{"compound": "monoclinic K₃GaS₃", "space_group": "P2₁/c, #14", "method": "r2SCAN", "shear modulus μ [GPa]": 10, "Young's modulus of elasticity [GPa]": 27}
{"compound": "orthorhombic nickel arsenate", "space_group": "Cmce, #64", "method": "r2SCAN+U, Reuss's bound at 300 K", "bulk modulus at 300 K (Reuss average, r2SCAN+U) [GPa]": 145.2}
{"compound": "Mg2CdZn2Te5", "space_group": "C2", "method": "r2SCAN", "net magnetic moment μ [Bohr magnetons per atom]": 0.00}
{"compound": "orthorhombic calcium azide", "space_group": "Fddd, #70", "method": "DD-r2SCANH", "calculated bandgap energy [eV]": 6.36}
{"compound": "monoclinic PuFeAl", "space_group": "C2/m, #12", "method": "r2SCAN", "enthalpy of formation [eV/atom]": -0.24}
{"compound": "orthorhombic RuAs₄", "space_group": "C222₁, #20", "method": "HSE06", "calculated bandgap energy [eV]": 0.99}
{"compound": "orthorhombic Nd₃GaO₆", "space_group": "Cmc2₁, #36", "method": "r2SCANh", "remark": "4f levels left out", "calculated minimum direct energy gap [eV]": 5.31}
{"compound": "rhombohedral GaSn₂Bi", "space_group": "R3m, #160", "method": "r2SCAN+rVV10", "lowest Γ-point optical vibrational wavenumber [cm⁻¹]": 30, "highest zone-centre vibrational wavenumber excluding the longitudinal-optical (LO) shift [cm⁻¹]": 207}
{"compound": "tetragonal BaRuB", "space_group": "P4/nmm, #129", "method": "r2SCAN", "average volume per atom [Å³ per atom]": 25.8}
{"compound": "tetragonal YPd₁₂Bi₃", "space_group": "P4/mmm, #123", "method": "r2SCAN", "B0 [GPa]": 140}
{"compound": "Cu2HfGa", "space_group": "P63/mmc", "method": "r2SCAN", "net magnetic moment μ [Bohr magnetons per atom]": 0.00}
{"compound": "hexagonal Ba₃Co(CN)₃", "space_group": "P6₃/m, #176", "method": "r2SCAN's bands fitted to HSE06's (with spin-orbit coupling)", "electronic band gap used (HSE06 hybrid functional, spin-orbit effects included) [eV]": 1.18}
{"compound": "Cu3TaSe2S2", "space_group": "Cmm2", "method": "HSE06", "net magnetic moment μ [Bohr magnetons per atom]": 0.00}
{"compound": "cubic LiYB₁₂", "space_group": "Fm3̄m, #225", "system": "(211) surface", "method": "r2SCAN", "surface formation energy [J/m^2]": 2.22}
{"compound": "ScAlCO", "space_group": "R-3m", "system": "temperature: 300, bands: hse06, carriers: electrons, doping: 19", "method": "AMSET without the carriers' screening of phonons (r2SCAN's bands fitted to HSE06's, with spin-orbit coupling)", "n-type carrier mobility at 300 K computed with AMSET [cm²/(V s)]": 199, "electron drift mobility along the second-best axis at T = 300 K from AMSET [cm²/(V s)]": 278, "fraction of electron scattering due to polar phonons in the pure crystal at 300 K [%]": 96, "electron POP scattering rate at 300 K (undoped crystal) [per ps]": 17.7, "μe (n = 10¹⁹ cm⁻³, 300 K, AMSET) [cm²/(V s)]": 105, "n-type electrical conductivity from AMSET at a carrier density of 10¹⁹ cm⁻³ and T = 300 K [S/cm]": 168}
{"compound": "orthorhombic MgCd₂Se₂S", "space_group": "Cmc2₁, #36", "method": "r2SCAN", "average volume per atom [Å³ per atom]": 26.7}
{"compound": "orthorhombic Ag₂MnSiSe₄", "space_group": "Pmn2₁, #31", "method": "r2SCAN", "maximum atomic magnetic moment μ_max [μB]": 4.29, "magnetization [T]": 0.00, "energy gain of the FM state over the most stable alternative spin configuration [meV per magnetic atom]": -5}
{"compound": "orthorhombic ScOsSi", "space_group": "Pnma, #62", "system": "spin-restricted", "method": "r2SCAN", "enthalpy of formation [eV/atom]": -0.83}
{"compound": "hexagonal yttrium indium oxide", "space_group": "P6₃cm, #185", "system": "temperature: 300, carriers: electrons, doping: 19", "method": "AMSET in r2SCAN", "n-type carrier mobility at 300 K computed with AMSET [cm²/(V s)]": 107, "Seebeck coefficient calculated with AMSET at 300 K and an electron concentration of 10¹⁹ cm⁻³ [uV/K]": -149, "maximum n-type power factor at 300 K (AMSET) [μW/(cm K²)]": 3.6}
{"compound": "tetragonal Ti₅Si₄", "space_group": "P4₁2₁2, #92", "system": "(100) surface", "method": "r2SCAN", "surface formation energy [J/m^2]": 2.17}
{"compound": "LiSn4Se8", "space_group": "F-43m", "method": "r2SCAN+rVV10", "average volume per atom [Å³ per atom]": 25.7}
{"compound": "monoclinic BiSc₃S₆", "space_group": "P2₁/m, #11", "method": "r2SCAN's bands fitted to HSE06's (with spin-orbit coupling)", "electronic band gap used (HSE06 hybrid functional, spin-orbit effects included) [eV]": 2.00}
{"compound": "CdAs2O6", "space_group": "P-31m", "method": "HSE06, on the structure from r2SCAN, of the electrons alone, at long wavelengths", "Δn (HSE06)": 0.138, "index of refraction calculated with HSE06": 1.899}
{"compound": "rhombohedral La₄Te₃S", "space_group": "R3̄m, #166", "method": "r2SCAN", "principal plasma energy ratio ħω_p,mid/ħω_p,max": 1, "solar absorptance of a flat surface [%]": 51, "visible light transmittance of a film 10 nm thick [%]": 71, "LSPR quality factor −ε′/ε″ (λ = 633 nm)": 0.00, "power reflection coefficient at 633 nm [%]": 23, "variation of reflectance R with polarisation at 633 nm [points]": 2}
{"compound": "Pd5Au2", "space_group": "C2/c", "method": "r2SCAN", "enthalpy of formation [eV/atom]": -0.02}
{"compound": "cubic MnFeSi₂", "space_group": "Fm3̄m, #225", "method": "r2SCAN", "theoretical density [g/cm³]": 6.70, "energy relative to competing phases [meV/atom]": 131, "E_coh per atom [eV/atom]": 4.51, "DOS(EF) [per eV per atom]": 0.56}
{"compound": "orthorhombic TaMo₇", "space_group": "Immm, #71", "method": "the Boltzmann equation for a metal (r2SCAN, scaled by Ziman's formula, with PBEsol's spin-orbit correction)", "resistivity due to phonon scattering at 77 K, calculated with Ziman's formula [uOhm cm]": 0.70}
{"compound": "rhombohedral LaCuO₃", "method": "r2SCAN+U", "shear modulus μ [GPa]": 71, "Young's modulus of elasticity [GPa]": 187}
{"compound": "double perovskite barium magnesium tungstate", "system": "temperature: 300, mass of: Mg, mass: 65.4", "method": "Boltzmann equation in r2SCAN, with Mg's mass set to 65.4", "Tr(κph)/3 at T = 300 K from the phonon Boltzmann equation at the r2SCAN level, with one atomic species assigned a different mass [W/(m·K)]": 6.64, "maximum directional κL at 300 K from the r2SCAN phonon Boltzmann transport equation with one element's mass modified [W/(m·K)]": 6.64, "smallest principal component of the lattice thermal conductivity tensor at 300 K from the Boltzmann transport equation with r²SCAN and a modified mass for one element [W/(m·K)]": 6.64, "r2SCAN-BTE phonon thermal conductivity anisotropy factor (highest/lowest direction) at 300 K after changing the atomic mass of one element": 1.00, "mean phonon thermal conductivity of the isotopically pure crystal at 300 K from the Boltzmann transport equation in r2SCAN, with the mass of one element altered [W/(m·K)]": 6.73, "mean phonon Γ/ω at 300 K (r2SCAN BTE, atomic mass of one species altered) [%]": 1.39}
{"compound": "orthorhombic Sc₆SbSe₄", "space_group": "Cmcm, #63", "method": "r2SCAN+rVV10", "shear modulus μ [GPa]": 39, "Young's modulus of elasticity [GPa]": 102}
{"compound": "cubic HfW₃N₄", "space_group": "Pm3̄m, #221", "method": "r2SCAN, for the best-conducting or the mean polarisation", "remark": "above a zero of ε1 at 4.96 eV that is too damped to count", "energy of the first plasmon for the polarisation of highest conductivity or averaged over polarisations [eV]": 19.73}
{"compound": "rhombohedral Ca₄PdO₆", "space_group": "R3̄c, #167", "system": "(123̄2) surface", "method": "r2SCAN+rVV10", "surface formation energy [J/m^2]": 1.50}